Within rev-vdW-DF2, Al(N(CH3)2)Cp* → Al(N(CH3)2)* + Cp* on Al/Co-terminated CoAl(110) (* = adsorbed) (remark: this method puts whole depositions too far uphill) is found to have a surface reaction energy ΔE, each adsorbate in its own cell of 0.06 eV.
A Si atom (bonded to 2 H and 2 Cl) of intact adsorbed SiH2Cl2 on bare amorphous InGaZnO4 (coverage 0.86 per nm²) was studied in HSE06 ΔSCF on r2SCAN+rVV10 geometries (remark: not checked against measurements; one small patch, and a learned potential made the glass; at best metastable, as a reacted form is lower), where its Si 2p3/2 core-electron binding energy shift (ΔCEBE) from Si attached to 2 H and 2 Cl in an isolated SiH2Cl2 molecule equals 0.20 eV.
Within HSE06 hybrid DFT, interstitial C in 2H-MoS2 (P63/mmc) is found to have a nearest-neighbour C–S distance, charge state -1 of 1.64 angstrom and a nearest-neighbour C–S distance, charge state -2 of 1.66 angstrom.
The reaction La* + F* + Hacnac(g) → La(acnac)* + HF(g) (acnac = 4-iminopent-2-en-2-olate) at a top La atom (originally bonded to 9 F) on LaF3(0001) (1.33 nm² cell) was studied in ωB97M-V//r2SCAN+rVV10 (remark: not checked against measurements), where its reaction energy ΔE for taking up the ligand equals 0.13 eV.
Within scalar-relativistic CCSD(T), a neutral Zn atom interacting with a neutral Se atom in vacuum (lowest electronic state found, classical scattering by the repulsive part of the potential, by centre-of-mass energy) (remark: not checked against measurements) is found to have a transport cross-section σtr at E = 100 eV of 3.68 Å², a transport cross-section σtr at E = 300 eV of 2.34 Å², a transport cross-section σtr at E = 1000 eV of 1.33 Å² and a transport cross-section σtr at E = 3000 eV of 0.679 Å².
Within optB88-vdW//rev-vdW-DF2, atomic Cu adsorbed on Al-terminated θ-CuAl2(001) precovered with 8.2 Cl per nm² (1.46 nm² cell) (remark: the same calculation in rev-vdW-DF2 missed its lab check on clean surfaces; the surface itself rearranges; an adsorbed atom has sunk below the surface) is found to have a formation energy referenced to solid Cu of -0.56 eV and an adsorption energy difference from the bare surface (positive if weaker) of -0.92 eV.
Within HSE06 on r2SCAN geometries, an O atom (bonded to 4 Zn; 3.26 Å from the defect) at an O vacancy (charge 0; the missing O was bonded to 2 Ga and 2 Zn; nearest metals Zn at 1.7 Å, Ga at 1.8 Å, Ga at 1.8 Å, Zn at 2.6 Å and Zn at 3.1 Å) in non-crystalline Ga-Zn oxide of metal composition Ga:Zn = 1:1 (remark: such values missed their lab check; a learned potential made the glass) is found to have a ¹⁷O NMR quadrupolar coupling parameter C_Q of 1.60 MHz.
An O atom (bonded to 2 In and 1 Ga; 3.79 Å from the defect) at interstitial H (charge -1; as a hydroxyl; nearest metals Ga at 2.4 Å, Ga at 2.4 Å, In at 2.6 Å, In at 2.6 Å and Ga at 3.0 Å) in amorphous indium gallium zinc oxide with an atomic ratio of In:Ga:Zn = 1:3:2 was studied in LAK on r2SCAN geometries (remark: such values missed their lab check; a learned potential made the glass; it may ionize in a larger cell; metals trap two of the electrons, and in HSE06 such forms are almost never as stable as charge +1), where its ¹⁷O NMR quadrupolar coupling parameter C_Q equals 4.04 MHz.